First-principles data

crystal & symmetry & system & functional & remark & result \\
\hline
(10-10)-oriented Al$_{3}$MnSi$_{2}$Zr$_{3}$ surface & No. 189 & 11.4 Å film & SevenNet-l3i5 (machine-learned potential) & - & surface energy γ 1.8 J m⁻² \\
CaNbO$_{7}$Si$_{2}$ & No. 5 & - & DFT-PBEsol & - & density of states within about 0.4 eV of the Fermi energy 0.591 states/eV per atom \\
Al$_{3}$RuTi$_{2}$ & No. 194 & - & MACE-MPA-0 (machine-learned potential) & - & G$_{H}$ 61.62 GPa; E$_{VRH}$ 161.1 GPa; elastic constant C$_{11}$ 208.3 GPa; elastic constant C$_{12}$ 104.4 GPa; elastic constant C$_{13}$ 104.5 GPa; elastic constant C$_{33}$ 211.0 GPa \\
HfNTa & No. 129 & - & DFT-r2SCAN & - & density of states within about 0.4 eV of the Fermi energy 0.416 states/eV per atom \\
(100)-oriented CdSSe$_{2}$Zn$_{2}$ surface & No. 119 & 10.0 Å film & DFT (LDA) & - & ionization potential 5.7 eV \\
TiFe2Al & Fm-3m & (110) surface, 4.1 Å film & DFT-r2SCAN & doubtful & vacuum work function 4.2 eV \\
(110)-oriented AlPd$_{2}$SbZr$_{2}$ surface & No. 122 & 8.8 Å film & DFT-r2SCAN & - & vacuum work function 3.9 eV \\
GeN$_{8}$SiSn$_{2}$Zn$_{4}$ & No. 6 & - & DFT-r2SCAN & - & density ρ 6.123 g/cm3; mean NN distance 1.894 Å; length of lattice vector a 5.300 Å; unit-cell parameter b 6.425 Å; c-axis length 5.668 Å; angle between the a and c axes of the conventional cell 90.11 ° \\
(010)-oriented Cd$_{3}$Mg$_{2}$Se$_{2}$Te$_{3}$ surface & No. 44 & 8.9 Å film & PET-MAD-S 1.6+D3(BJ) (machine-learned potential) & - & surface energy γ 0.4 J m⁻² \\
Pb$_{7}$S$_{5}$SeTe & No. 44 & neutral Se interstitial (Se$_{i}$), 28-atom cell, from the pure elements & DFT (LDA) & doubtful: it includes the strain energy of another functional's geometry & formation energy 0.7 eV \\
Al$_{2}$As$_{5}$Ga$_{4}$P & No. 146 & - & DFT-HSE06 & - & calculated VBM–CBM gap 1.7 eV \\
LaInOSe2 & Aem2 & (110) surface, 5.3 Å film & HISS & - & calculated VBM–CBM gap 3.2 eV \\